{"formula": "N_O defect in a-In-Ga-O (In/Ga = 1/2)", "case": "site mean", "xc": "DD-PBE0", "remark": "a learned potential made the glass; not checked against measurements, and a related check on crystals missed", "transition level (-/+) below Ec [eV]": 1.49, "transition level (-/+) above Ev [eV]": 2.45}
{"formula": "Si(100)-2×1:H, with a single H on every dimer atom", "case": "reaction Si-H* + Ru(tmm)(CO)3 → Si-Ru(CO)3(tmm·H)* (Ru(tmm)(CO)3 = tricarbonyl(trimethylenemethane)ruthenium) at a full inhibitor layer of butylphosphonic acid (bound by BuPO3H2 + H* → PC4H10O3* + H2; 5.1 per nm²), 1.18 nm² supercell", "xc": "optB88-vdW//r2SCAN+rVV10", "remark": "not checked against measurements; a surface atom is drawn up, over an unknown barrier; from a constrained structure, not a true saddle; its electronic state is in doubt; other bonds change too", "ETS − E(separated reactants) [eV]": 5.30, "surface reaction barrier starting from the adsorbed state [eV]": 5.91, "inhibitor-induced shift in transition-state energy (inhibited minus uninhibited surface, each at its best site) [eV]": 4.22}
{"formula": "gas-phase reaction of Pt(CH3)2(CO)2 with H2 giving the oxidative-addition product PtH2(CH3)2(CO)2", "xc": "PBE0-D3(BJ)//ωB97X-D3(BJ)", "remark": "the same calculation in ωB97M-V missed its lab check on transition metals' reaction enthalpies", "298 K reaction enthalpy [kJ/mol]": 64.4}
{"formula": "shorted capacitor of wurtzite Al0.67Sc0.33N (0001) on Ti-ended TiN(111) and under Ru(0001)", "case": "8 cation planes thick, ordered alloy with zigzag chains of the rarer cation, rock-salt TiN and hcp Ru strained to fit the film, abrupt single-domain model", "xc": "RPBE on r2SCAN+rVV10 geometries", "remark": "not checked against measurements; the bottom electrode is strained by up to 5.6%", "interface-averaged electron Schottky barrier in the up-polarized state minus that in the down-polarized state [eV]": -0.45, "excess energy of the P↑ state over the P↓ state [J/m2]": -1.37}
{"formula": "gas-phase reaction Hf(iBu)(NMe2)3 → Hf(NMe2)3 + iBu", "xc": "a collision-limit estimate on PBE0-D3(BJ)", "remark": "not checked against measurements", "log10 of the upper limit to the high-pressure-limit rate constant (s⁻¹) at 200 °C": -13.5, "log10 of the upper limit to the high-pressure-limit rate constant (s⁻¹) at 300 °C": -7.5, "log10 of the upper limit to the high-pressure-limit rate constant (s⁻¹) at 400 °C": -3.4}
{"formula": "an O vacancy near the interface of HfO2/SiO2 on Si(001)", "case": "1.1 Å into the amorphous SiO2 from interface 1, the upper (001) face of Si against SiO2, total charge 0, reaction: Si-Si + HF → Si-F + H-Si", "xc": "r²SCAN", "remark": "one path at one site in one model; may include a change elsewhere in the stack; only H's modes are counted, with one too many at the saddle; not checked against measurements", "ZPE correction to Ea,fwd with ordinary hydrogen (protium) [eV]": -0.113, "zero-point energy correction to the forward activation energy, with deuterium [eV]": -0.080, "zero-point energy correction to the reverse barrier for hydrogen [eV]": -0.043, "zero-point correction to the reverse barrier with deuterium [eV]": -0.031, "reaction-energy shift from zero-point motion for ¹H [eV]": -0.070, "zero-point energy correction to the reaction energy, with deuterium [eV]": -0.049}
{"formula": "CHC/Cu(111)", "case": "surface cell area 0.9 nm²", "xc": "rev-vdW-DF2", "work function for an areal density of 6.7 adsorbates per nm² [eV]": 3.62, "adsorbate Bader charge, averaged over the adlayer, at 6.7 adsorbates/nm² [e]": -0.50, "work function for an areal density of 7.8 adsorbates per nm² [eV]": 3.39, "adsorbate Bader charge, averaged over the adlayer, at 7.8 adsorbates/nm² [e]": -0.48, "work function for an areal density of 8.9 adsorbates per nm² [eV]": 3.20, "adsorbate Bader charge, averaged over the adlayer, at 8.9 adsorbates/nm² [e]": -0.47}
{"formula": "amorphous 1:1:2 indium-gallium-zinc oxide", "case": "O atom (bonded to 1 In and 3 Zn; 3.02 Å from the defect) at an O vacancy holding one H (charge +1; as H on metal; the missing O was bonded to 2 In and 2 Zn; nearest metals Zn at 1.9 Å, In at 2.1 Å, In at 2.5 Å, Zn at 3.0 Å and Ga at 3.4 Å)", "xc": "LAK on r2SCAN geometries", "remark": "such values missed their lab check; a learned potential made the glass; the sign means little, as η is near 1", "¹⁷O quadrupolar coupling constant C_Q [MHz]": 1.10}
{"formula": "a-Al2O3 with a surface OH coverage of 7.2 per nm²", "case": "benzotriazole adsorbed, 1.11 nm² supercell", "xc": "transition-state theory on HSE06-D3(BJ)//r2SCAN+rVV10", "remark": "not checked against measurements; includes a surface proton's move; one patch of a glass that a learned potential made; the slab has a lower form", "Arrhenius activation energy of molecular desorption at 250 °C [eV]": 1.44, "log10 of the molecular desorption rate constant in s⁻¹ at 150 °C": 1.2, "log10 of the molecular desorption rate constant in s⁻¹ at 250 °C": 4.5, "log10 of the molecular desorption rate constant in s⁻¹ at 350 °C": 6.7, "log10 of the molecular desorption rate constant in s⁻¹ at 450 °C": 8.3}
{"formula": "elementary step CH3NH* + * → CH3N* + H* on tetragonal MoSi2(112) with Si termination", "xc": "r2SCAN+rVV10//rev-vdW-DF2", "remark": "not checked against measurements", "ΔEr (each adsorbed species calculated separately) [eV]": -0.15}
{"formula": "O-covered Al(100) at a coverage of 0.8 O atoms/nm², starting from the clean surface", "case": "reaction O(g) → O(surface), 1.27 nm² surface cell", "xc": "rev-vdW-DF2//r2SCAN+rVV10", "remark": "r2SCAN+rVV10 missed its lab check; a rebuilt layer, which a real surface needn't reach", "avg. reaction energy, zero to current coverage [eV]": -7.28}
{"formula": "OH-terminated α-cristobalite SiO2(101) (single silanols, 4.9 nm⁻²)", "case": "ordered monolayer of the silanetriol C4H12O3Si (O-H* + R-Si(OH)3 → O-Si(OH)2R* + H2O, R = butyl)", "xc": "rev-vdW-DF2", "remark": "this kind of calculation missed its lab check; the silanes aren't cross-linked", "more stable of the coverages 2.45 and 4.9 by energy per molecule [molecules/nm²]": 2.45}
{"formula": "oxygen interstitial in a TiN(001)/amorphous SiO2/TiN(001) sandwich with 1.7 additional oxygen atoms per nm²", "case": "2.0 Å from the outermost atomic plane of the electrode at interface 1, 8.6×10¹³ cm⁻²", "xc": "GGA-PBEsol", "remark": "one site in one model; only its sign was checked against measurements", "shift in electron barrier height (positive if the EWF increases) [eV]": 0.34}
{"formula": "N on O's site in amorphous In-Zn oxide (In:Zn = 1:1)", "case": "at an O site originally bonded to Zn at 1.95 Å, In at 2.05 Å, In at 2.11 Å, Fermi level at the conduction band minimum, against ½N2 and ½O2", "xc": "r²SCAN", "remark": "a learned potential made the glass; not checked against measurements, and a related check on crystals missed; a single hole may be bound too weakly; one site in one model", "ΔEf (charge 0) [eV]": 4.54}
{"formula": "amorphous 5:1:6 indium-gallium-zinc oxide", "case": "Ga atom (neighbours O at 1.81, 1.82 and 1.84 Å; H at 1.65 Å; nearest metal In at 3.10 Å; 1.65 Å from the defect) at an O vacancy holding one H (charge +1; as H on metal; the missing O was bonded to 1 In, 1 Ga and 1 Zn; nearest metals Ga at 1.8 Å, In at 2.0 Å, Zn at 2.8 Å, In at 3.4 Å and Zn at 3.7 Å)", "xc": "HSE06 ΔSCF on r2SCAN geometries", "remark": "not checked against measurements; a learned potential made the glass; without the cell's charged background, about 0.2 eV higher per unit of positive charge", "XPS chemical shift ΔEb of the Ga 2p level relative to its mean in the defect-free film [eV]": 0.51}
{"formula": "first intermediate in the aqueous cleavage of the Ge-Si bond of GeH(SiH3)F-SiH3 (a cluster model of SiGe) by water", "case": "3 further explicit waters, in pure water, associative path; at this point: adduct", "xc": "B3LYP-D4/C-PCM", "Ge-Si bond distance (bond to the leaving group) [Å]": 2.394, "new-bond length d(Ge–O) [Å]": 2.505, "bond angle between the newly attached and departing groups [°]": 84}
{"formula": "unsupported (111) nanosheet comprising 3 cationic layers of orthorhombic Pca21-HfO2", "case": "polar axis [001], positive face: F⁻ added, negative face: O → F, 1 each per 45 Å²", "xc": "HSE06 on r2SCAN+rVV10 geometries", "remark": "not checked against measurements", "surface energy (mean of both faces, relative to the crystal and free HF and H2O at 0 K) [J/m2]": 0.79, "ΔE vs. bulk m-phase (P21/c) and free HF and H2O at 0 K [meV per cation]": 441.2, "parent bulk phase energy with the monoclinic (P21/c) bulk set to zero [meV per cation]": 72.4, "surface charge-pair formation energy E_f with respect to the clean film (per pair, HF in, H2O out, favorable if negative) [eV]": -2.779, "vacuum level (VL) offset of the +P face with respect to the −P face [eV]": 0.60, "ionisation energy minus that of the adsorbate-free film (taken from the bulk valence band edge, mean of both sides) [eV]": 0.25}
{"formula": "CaSi", "sg": "Cmcm", "xc": "PBEsol + defect scattering theory", "remark": "not checked against measurements", "off-stoichiometry residual resistivity coefficient per at.% Ca excess, for Ca-rich material with V_Si vacancies at low defect concentration [μΩ cm]": 87.2}
{"formula": "the third transition state in the aqueous cleavage of the Ge-O bond of Ge(OH)3-OSi(OH)3 (a cluster model of SiGe's oxide) by acid hydrolysis with H3O⁺", "case": "3 further explicit waters, etchant at 1 mol/L, associative path; at this point: Ge-O breaks and H transfer", "xc": "B3LYP-D4/C-PCM", "Ge-O bond distance (bond to the leaving group) [Å]": 2.428, "imaginary frequency magnitude [1/cm]": 172}
{"formula": "orthorhombic lanthanum nickel silicide (LaNiSi2)", "sg": "Cmcm", "case": "r2SCAN-optimized geometry with lattice parameters c < a < b", "xc": "r2SCAN with spin–orbit coupling + Boltzmann transport with a constant mean free path", "remark": "not checked against measurements", "transverse ordinary magnetoresistance Δρ/ρ0 (three-axis mean, B × mean free path = 100 T·nm) [%]": 2.0, "transverse ordinary magnetoresistance Δρ/ρ0 (three-axis mean, B × mean free path = 1000 T·nm) [%]": 44, "relative resistivity change from orbital motion in a longitudinal magnetic field, averaged over three axes at Bℓ = 100 T nm [%]": 0.84, "relative resistivity change from orbital motion in a longitudinal magnetic field, averaged over three axes at Bℓ = 1000 T nm [%]": 16}
{"formula": "InGaZnO4 in the amorphous state", "case": "O atom (neighbours Ga at 1.93 Å (which has 4 O), In at 2.16 Å (5 O), In at 2.17 Å (6 O), In at 2.34 Å (6 O); 2.5 Å from the defect) at an O vacancy (charge 0; the missing O was bonded to 3 In and 1 Ga; nearest metals In at 1.8 Å, In at 2.0 Å, In at 2.2 Å, Ga at 2.4 Å and Ga at 3.3 Å)", "xc": "LAK ΔSCF on r2SCAN geometries", "remark": "not checked against measurements; a learned potential made the glass", "XPS chemical shift ΔEb of the O 1s level relative to its mean in the defect-free film [eV]": 0.11}
{"formula": "adsorbed CHC on the Hf/N-terminated (100) surface of HfN", "case": "surface cell area 1.03 nm²", "xc": "r2SCAN+rVV10//rev-vdW-DF2", "remark": "not checked against measurements", "average formation energy per adsorbate at a coverage of 2.9 nm⁻², relative to gas-phase CH4 and H2 [eV]": 3.27, "average formation energy per adsorbate at a coverage of 4.9 nm⁻², relative to gas-phase CH4 and H2 [eV]": 3.36, "average formation energy per adsorbate at a coverage of 5.8 nm⁻², relative to gas-phase CH4 and H2 [eV]": 3.36, "average formation energy per adsorbate at a coverage of 6.8 nm⁻², relative to gas-phase CH4 and H2 [eV]": 3.38}
{"formula": "O_i defect in amorphous In-Ga-Zn oxide, cation ratio In:Ga:Zn = 4:2:3", "case": "at a site where it rests at charge 0 as a peroxide ion, with O bonded to Zn at 1.91 Å, Zn at 2.05 Å, and O bonded to In at 2.13 Å, In at 2.28 Å, In at 2.52 Å", "xc": "DD-PBE0", "remark": "a learned potential made the glass; not checked against measurements, and a related check on crystals missed; one site in one model", "transition level (2-/0) below Ec [eV]": 0.63, "transition level (2-/0) above Ev [eV]": 2.32}
{"formula": "gaseous SiMe2(OtBu)", "case": "name: (tert-butoxo)dimethylsilicon", "xc": "ωB97M-V without VV10//ωB97X-D3(BJ)", "μ [D]": 0.85}
{"formula": "wurtzite ZnO with 33.3% Sr on the cation sublattice", "case": "no applied stress, one SQS realization with cell contents Zn32Sr16O48", "xc": "r2SCAN+rVV10", "Bader charge of Zn (average) [e]": 1.25, "Bader charge of Sr (average) [e]": 1.54, "Bader charge of O (average) [e]": -1.35}
{"formula": "bare C54-TiSi2(001)", "case": "C atom (in C4F3; bonded to 2 C, and to Si and Ti of the surface) of reacted hexafluorobutadiene (split into C4F3 (on Si and Ti) and 3 × F (on Ti)), coverage 0.64 per nm²", "xc": "r2SCAN ΔSCF on r2SCAN+rVV10 geometries", "remark": "its lab check passed, but had no case like this; the thin slab distorts; the surface is metastable, as it has a lower form; other products may be lower", "carbon 1s electron binding energy below the Fermi level after calibration against a single experimental peak [eV]": 283.59}
{"formula": "NiAl(110), terrace coverage 1.1 Cl/nm²", "case": "etch step *AlCl + *Cl → AlCl2(g) (the Al is an adatom, and takes Cl from the terrace), 0.92 nm² surface cell", "xc": "RPBE//r2SCAN+rVV10", "remark": "not checked against measurements; a higher saddle may lie on the way; the open-shell product is less sure", "overall energy barrier, desorption included (largest energy rise from any state to any later state) [eV]": 2.25}
{"formula": "TiN (100), bare", "case": "bis(ethylcyclopentadienyl)ruthenium adsorbed on a full inhibitor layer of pyrrole (bound by pyrrole → C4H4N* + ½ H2; 3.9 per nm²), 1.78 nm² supercell", "xc": "optB88-vdW//r2SCAN+rVV10", "remark": "not checked against measurements; the inhibitors move aside, over an unknown barrier", "ΔE_ads for the molecularly adsorbed state (negative = stable) [eV]": -0.77}
{"formula": "missing O atom with N added, near the boundary of amorphous HfO2 on amorphous In2O3", "case": "0.0 Å from interface 1 on the amorphous HfO2 side", "xc": "r²SCAN", "remark": "one site in one model; a lower structure may be missing; includes a wider rearrangement of the stack; not checked against measurements", "DFT reaction energy of passivation against N2 molecules, EF at mid-gap in amorphous In2O3 (negative values exothermic) [eV]": 1.89, "passivation energy relative to NH3 less 3/2 H2, EF at midgap of amorphous In2O3 (negative if exothermic) [eV]": 2.88}
{"formula": "Σ17(223)[1-10] STGB in fcc Ag", "xc": "r²SCAN", "remark": "this method missed its lab check; a lower structure may exist", "GBE [J/m2]": 0.395, "excess volume divided by interface area, δV [Å]": 0.24}
{"formula": "R-stacked 2L-MoS2 halfway along the sliding coordinate connecting the AbA BcB and AbA CaC states", "case": "compressed along the stacking direction at 8 GPa, stacking written bottom first, anions in caps", "xc": "HSE06-D3(BJ) on r2SCAN+rVV10 geometries", "remark": "not checked against measurements; sensitive to the layer spacing, which this method didn't relax", "H − H(AbA BcB) [meV per unit cell]": 71.19}
{"formula": "Rh", "sg": "Fm-3m", "case": "free-standing 2.2 nm thick (111) film, 10 atomic layers", "xc": "r²SCAN", "remark": "not checked against measurements; magnetic here, unlike the bulk, perhaps spuriously", "E − E_bulk per atom at 0 K [eV/atom]": 0.174, "excess energy per unit nominal surface area at 0 K [J/m2]": 2.22}